Simulation summary

Task: estimate the rev-vdW-DF2 result for N<sub>2</sub>/Rh(111) (methylcyclopentadienyl precoverage 1.9 nm⁻²) (lateral cell area: 1.57 nm²) (remark: this method missed its lab check on clean surfaces).
Answer: adsorption energy, with more negative values meaning stronger binding -0.65 eV

Task: estimate the optB88-vdW//rev-vdW-DF2 result for Al(CH3CH(CH2)CH3)2Cl adsorbed on Al/Cu-terminated η2-CuAl(001) (axes b < c < a) (remark: the same calculation in rev-vdW-DF2 missed its lab check).
Answer: adsorption energy, with more negative values meaning stronger binding -2.13 eV and formation energy taking Al(s), CH<sub>4</sub>(g), HCl(g) and H<sub>2</sub>(g) as the reference states 1.64 eV

Q: What does rev-vdW-DF2//r2SCAN+rVV10 give for HNMe2 adsorbed on fluorinated anatase TiO2(001), with 4.7 terminal F per nm² (non-dissociative adsorption, θ = 0.78 nm⁻²) (remark: not checked against measurements; the real surface's reconstruction is left out)?
A: The E<sub>ad</sub> (negative values indicate attraction to the surface) is -1.38 eV.

Q: What does rev-vdW-DF2 give for MoCl<sub>5</sub>* on Si-terminated Mo<sub>3</sub>Si(110) precovered by N(CH<sub>3</sub>)<sub>2</sub>* at 3.0 nm⁻² (lateral cell area: 1.35 nm²) (remark: this method missed its lab check on clean surfaces; the layer rearranges into a higher form than its reference, and a lower one may exist)?
A: The adsorption energy, with more negative values meaning stronger binding is -3.13 eV.

Q: What does HSE06-D3//r2SCAN+rVV10 give for atomic N adsorbed on bare Si(111), with adatoms and rest atoms (2×2) (coverage 0.65 per nm²) (remark: the same calculation in r2SCAN+rVV10 missed its lab check)?
A: The E<sub>ad</sub> (negative values indicate attraction to the surface) is -5.19 eV and the adsorption energy E<sub>ads</sub>, with ½ E(N<sub>2</sub>) as the adsorbate reference is -0.28 eV.

Task: estimate the ωB97M-V//r2SCAN+rVV10 result for Zr(NEtMe)4 adsorbed on α-cristobalite SiO2(101) with 4.9 F per nm² (non-dissociative adsorption, θ = 0.61 nm⁻²) (remark: not checked against measurements).
Answer: E<sub>ad</sub> (negative values indicate attraction to the surface) -0.78 eV

Task: estimate the RPBE-D3//r2SCAN+rVV10 result for EtSH adsorbed on amorphous Si3N4 with 4.3 F and 4.3 NH per nm² (coverage 0.86 per nm², intact) (remark: not checked against measurements; one small patch, and a learned potential made the glass; the surface is metastable, as it has a lower form).
Answer: E<sub>ad</sub> (negative values indicate attraction to the surface) -0.54 eV

Task: estimate the RPBE//rev-vdW-DF2 result for SiHCl<sub>3</sub>/NiSi<sub>2</sub>(111) (Si-terminated, Si precoverage 15.6 nm⁻²) (lateral cell area: 1.15 nm²) (remark: the same calculation in rev-vdW-DF2 missed its lab check on clean surfaces).
Answer: adsorption energy, with more negative values meaning stronger binding 0.24 eV and ΔΔE_ads vs. clean surface (positive = weaker binding) 0.01 eV

Q: What does optB88-vdW//rev-vdW-DF2 give for Ru(CH2CHCHCH2)(CO)3 adsorbed on Ru(0001) precovered with 7.5 CO per nm² (1.59 nm² cell) (remark: the same calculation in rev-vdW-DF2 missed its lab check on clean surfaces)?
A: The adsorption energy, with more negative values meaning stronger binding is -2.84 eV.

Task: estimate the optB88-vdW//rev-vdW-DF2 result for Al(CH3)3 adsorbed on Al-terminated RuAl(100) precovered with 1.9 dmbd per nm² (1.61 nm² cell, dmbd: 2,3-dimethylbutadiene) (remark: the same calculation in rev-vdW-DF2 missed its lab check on clean surfaces).
Answer: adsorption energy, with more negative values meaning stronger binding -1.19 eV

Task: estimate the RPBE//rev-vdW-DF2 result for atomic Cl adsorbed on Si-terminated tetragonal WSi2(112) precovered with 6.4 Br per nm² (1.24 nm² cell) (remark: the same calculation in rev-vdW-DF2 missed its lab check on clean surfaces; the surface itself rearranges; the layer rearranges into a higher form than its reference, and a lower one may exist; the layer has a lower arrangement that the search missed).
Answer: adsorption energy, with more negative values meaning stronger binding -2.43 eV and ΔΔE_ads vs. clean surface (positive = weaker binding) 1.06 eV

Task: estimate the rev-vdW-DF2//r2SCAN+rVV10 result for clean monoclinic HfO<sub>2</sub>(001) substrate after B<sub>2</sub>H<sub>6</sub> adsorption (non-dissociative adsorption, θ = 0.95 nm⁻²) (remark: not checked against measurements; the surface is metastable, as it has a lower form; at best metastable, as a reacted form is lower in r2SCAN+rVV10; a bond of the surface opens).
Answer: E<sub>ad</sub> (negative values indicate attraction to the surface) -0.67 eV

Q: What does r2SCAN+rVV10 give for SiH2(NHtBu)2 adsorbed on bare Cu2O(111) (non-dissociative adsorption, θ = 0.81 nm⁻²) (remark: not checked against measurements; at best metastable, as a reacted form is lower in r2SCAN+rVV10)?
A: The E<sub>ad</sub> (negative values indicate attraction to the surface) is -2.07 eV.

Task: estimate the rev-vdW-DF2//r2SCAN+rVV10 result for CH4 adsorbed on Ge(111), with one H on each top Ge atom (coverage 0.80 per nm², intact) (remark: not checked against measurements).
Answer: E<sub>ad</sub> (negative values indicate attraction to the surface) -0.09 eV

Q: What does HSE06-D3//r2SCAN+rVV10 give for CH<sub>4</sub> on GaN(0001) with a 3/4-monolayer H termination on surface Ga (25% of top Ga uncapped) (non-dissociative adsorption, θ = 0.95 nm⁻²) (remark: not checked against measurements; the slab has an unscreened polarization field)?
A: The E<sub>ad</sub> (negative values indicate attraction to the surface) is -0.38 eV.

Task: estimate the rev-vdW-DF2//r2SCAN+rVV10 result for acetylacetone (enol) adsorbed on hydroxylated monoclinic ZrO2(001), with 7.5 bridging OH per nm² (non-dissociative adsorption, θ = 0.93 nm⁻²) (remark: not checked against measurements; at best metastable, as a reacted form is lower in r2SCAN+rVV10).
Answer: E<sub>ad</sub> (negative values indicate attraction to the surface) -0.91 eV

Q: What does RPBE//rev-vdW-DF2 give for CH<sub>2</sub>CHNCH<sub>2</sub> adsorbed on the Al-terminated Ni<sub>2</sub>Al<sub>3</sub>(10-11) surface (remark: the same calculation in rev-vdW-DF2 missed its lab check)?
A: The adsorption energy, with more negative values meaning stronger binding is -2.33 eV and the formation energy (gas-phase references: CH<sub>4</sub>, NH<sub>3</sub>, H<sub>2</sub>) is 2.99 eV.

Q: What does RPBE-D3//r2SCAN+rVV10 give for MeOH adsorbed on hydroxylated α-Al2O3(0001), with 5.1 terminal OH and 5.1 bridging OH per nm² (non-dissociative adsorption, θ = 0.73 nm⁻²) (remark: not checked against measurements; a bond of the surface opens)?
A: The E<sub>ad</sub> (negative values indicate attraction to the surface) is -0.87 eV.

Q: What does r2SCAN+rVV10 give for BF<sub>3</sub> on Si<sub>0.5</sub>Ge<sub>0.5</sub>(100) where every dimer has OH on its Si atom and H on its Ge atom, these alternating sides along the row (non-dissociative adsorption, θ = 0.82 nm⁻²) (remark: not checked against measurements; one random arrangement of the alloy)?
A: The E<sub>ad</sub> (negative values indicate attraction to the surface) is -0.88 eV.

Q: What does optB88-vdW//rev-vdW-DF2 give for N2O adsorbed on Mo(110) precovered with 2.3 (EtCp) per nm² (1.75 nm² cell) (remark: the same calculation in rev-vdW-DF2 missed its lab check on clean surfaces; an adsorbed state may be short-lived; it may split as it lands)?
A: The adsorption energy, with more negative values meaning stronger binding is -3.27 eV.

Q: What does ωB97M-V//r2SCAN+rVV10 give for RuCp2 adsorbed on diamond(111), with one H on each top C atom (non-dissociative adsorption, θ = 1.14 nm⁻²) (remark: not checked against measurements)?
A: The E<sub>ad</sub> (negative values indicate attraction to the surface) is -0.59 eV.

Q: What does RPBE-D3//r2SCAN+rVV10 give for ClF<sub>3</sub> adsorbed on a bare In<sub>0.5</sub>Ga<sub>0.5</sub>As(110) slab (non-dissociative adsorption, θ = 0.69 nm⁻²) (remark: the same calculation in r2SCAN+rVV10 missed its lab check; partly dissociated, with a bond stretched by over 18%; the alloy is an ordered stand-in; at best metastable, as a reacted form is lower in r2SCAN+rVV10)?
A: The E<sub>ad</sub> (negative values indicate attraction to the surface) is -1.30 eV.

Q: What does r2SCAN+rVV10//rev-vdW-DF2 give for SiH3CH3 adsorbed on Si-terminated CoSi2(111) precovered with 4.0 (Cp) per nm² (1.49 nm² cell) (remark: the same calculation in rev-vdW-DF2 missed its lab check on clean surfaces; the layer has a lower arrangement that the search missed)?
A: The adsorption energy, with more negative values meaning stronger binding is -0.36 eV.

Task: estimate the rev-vdW-DF2 result for CH<sub>3</sub>NCH<sub>2</sub>(ads) on (Co,Si)-terminated CoSi(100) (Si precoverage = 12.8 atoms/nm²) (lateral cell area: 1.17 nm²) (remark: this method missed its lab check on clean surfaces).
Answer: adsorption energy, with more negative values meaning stronger binding -1.83 eV and ΔΔE_ads vs. clean surface (positive = weaker binding) 0.06 eV

Q: What does r2SCAN+rVV10//rev-vdW-DF2 give for NiCp(NO) adsorbed on Ni-terminated δ-Ni2Si(100) (axes b < a < c) precovered with 22.9 Ni per nm² (1.05 nm² cell) (remark: the same calculation in rev-vdW-DF2 missed its lab check on clean surfaces; may include the slab's own magnetism)?
A: The adsorption energy, with more negative values meaning stronger binding is -4.01 eV.

Q: What does HSE06-D3//r2SCAN+rVV10 give for PH<sub>3</sub> adsorbed on AlN(10-10) with one OH on each top Al and one H on each top N (non-dissociative adsorption, θ = 1.08 nm⁻²) (remark: not checked against measurements; the surface is metastable, as it has a lower form)?
A: The E<sub>ad</sub> (negative values indicate attraction to the surface) is -0.36 eV.

Q: What does optB88-vdW//rev-vdW-DF2 give for atomic I adsorbed on Ni/Si-terminated NiSi(111) precovered with 1.9 dmap per nm² (1.54 nm² cell, dmap: 1-dimethylamino-2-propoxide) (remark: the same calculation in rev-vdW-DF2 missed its lab check on clean surfaces; the layer has a lower arrangement that the search missed)?
A: The adsorption energy, with more negative values meaning stronger binding is -3.01 eV.

Task: estimate the r2SCAN+rVV10//rev-vdW-DF2 result for CH<sub>3</sub>CH(CH<sub>3</sub>)OH on the (111) surface of iridium precovered with 7.8 chlorine atoms per nm² (lateral cell area: 1.03 nm²) (remark: the same calculation in rev-vdW-DF2 missed its lab check on clean surfaces; the layer rearranges into a higher form than its reference, and a lower one may exist; the search may have missed a lower arrangement of the layer).
Answer: adsorption energy, with more negative values meaning stronger binding -0.72 eV and ΔΔE_ads vs. clean surface (positive = weaker binding) 0.36 eV

Task: estimate the ωB97M-V//r2SCAN+rVV10 result for atomic N adsorbed on bare tetragonal SrTiO3(001), TiO2-ended (coverage 0.83 per nm²) (remark: not checked against measurements; the real surface's reconstruction is left out; a bond of the surface opens).
Answer: E<sub>ad</sub> (negative values indicate attraction to the surface) -2.27 eV and adsorption energy E<sub>ads</sub>, with ½ E(N<sub>2</sub>) as the adsorbate reference 2.74 eV

Task: estimate the rev-vdW-DF2 result for C<sub>2</sub>H<sub>4</sub> adsorbed on the Al-terminated NiAl(100) surface (remark: this method missed its lab check).
Answer: adsorption energy, with more negative values meaning stronger binding -1.80 eV and formation energy relative to CH<sub>4</sub>(g) and H<sub>2</sub>(g) 0.55 eV

Task: estimate the r2SCAN+rVV10//rev-vdW-DF2 result for an atomic I adsorbate on the Si termination of NbSi<sub>2</sub>(10-12) after preadsorption of Cl to an areal density of 9.1 atoms/nm² (lateral cell area: 1.53 nm²) (remark: the same calculation in rev-vdW-DF2 missed its lab check on clean surfaces; the surface itself rearranges; the layer rearranges into a higher form than its reference, and a lower one may exist; the layer has a lower arrangement that the search missed; the search may have missed a lower arrangement of the layer; may include a further rebuilding of the surface).
Answer: adsorption energy, with more negative values meaning stronger binding -1.65 eV and ΔΔE_ads vs. clean surface (positive = weaker binding) 1.24 eV

Task: estimate the r2SCAN+rVV10 result for W(NtBu)2(NMe2)2 adsorbed on bare hexagonal La2O3(0001) (non-dissociative adsorption, θ = 0.62 nm⁻²) (remark: not checked against measurements).
Answer: E<sub>ad</sub> (negative values indicate attraction to the surface) -2.24 eV